* monoclinic Cu2MgIn2S5 (Cm): the study of doping limits (r²SCAN+rVV10, against HSE06's band edges) n-type doping limit below the conduction band minimum 0.34 eV, p-type Fermi level limit above Ev 0.18 eV
* ZrCoIn (Pmma): r²SCAN+rVV10 elongation of the equilibrium morphology 1.03, flatness of the equilibrium crystal shape 1.14, percentage of total facet area from the dominant form in the equilibrium morphology 28 %, Wulff-shape surface energy Σγ_hkl A_hkl/ΣA_hkl 1.78 J/m², formation energy E_f of 5 nm NPs -0.073 eV/atom
* Cs4CaCl6 (R-3c): r²SCAN+rVV10 formation energy from the elements -2.49 eV/atom
* Y3Co4 (Immm): r2SCAN meta-GGA maximum local magnetic moment 1.54 μB, saturation magnetization 0.00 T, unsigned degree of spin polarisation at EF 0.00 %, energy of the lowest non-ferromagnetic order relative to the ferromagnetic state -49 meV per magnetic atom
* Mn21O40 (P1): r²SCAN+U shear modulus 66 GPa, E 167 GPa
* monoclinic BaAc8Ir4 (C2/m): r2SCAN meta-GGA calculated density 8.70 g/cm3, energy above the convex hull of competing phases -1 meV per atom, atomization energy per atom 5.13 eV/atom, electronic density of states at the Fermi level N(EF) 0.57 per eV per atom
* Sr2Hf7O16 (R-3): PBE0 net spin moment 0.00 μ_B/atom
* orthorhombic Sc2GeTe4 (Imma): r²SCAN+rVV10 formation energy from the elements -0.98 eV/atom
* CaAlGe2 (P-3m1): r2SCAN meta-GGA shear modulus 41 GPa, E 100 GPa
* trigonal Ti3TaAl2C2 (P3m1): r2SCAN meta-GGA formation energy from the elements -0.76 eV/atom
* tetragonal ZnCN2 (I-42d), H_i defect: the study of a defect (r²SCAN, against HSE06's band edges) mid-gap defect formation energy in the most favourable chemical-potential limit 1.73 eV
* hexagonal Zr5RuSb3(10-10) surface (P63/mcm): r2SCAN meta-GGA surface energy γ 0.95 J/m²
* monoclinic Y3Pt4Ga7(20-1) surface (C2/m): r²SCAN+rVV10 surface energy γ 1.48 J/m²
* YIn2Se4 (R-3m): rev-vdW-DF2 V/N 29.6 Å^3/atom
* KBa2O (Cmme): r²SCAN+rVV10 compression modulus 7 GPa
* MgV2O4 (I41/a): r²SCAN+U (on a learned potential's structures, which DFT didn't relax again where its forces were small, with any size correction from that potential's own relaxations) Em (H_i, 3D) 0.399 eV